According to HSEsol, Ta2PtPd in Cmmm, orthorhombic (biaxially strained by +1.5% in the (001) plane, cell otherwise fixed) (remark: doubtful) has a strain-induced change in total energy of 13.59 meV per atom.
At the LDA level, Mo4STe7 in P3m1 (-1% uniaxial strain along [0001]) shows a strain-induced change in total energy of 0.555 meV per atom and a uniaxial stress σ (positive in tension) of -0.600 GPa.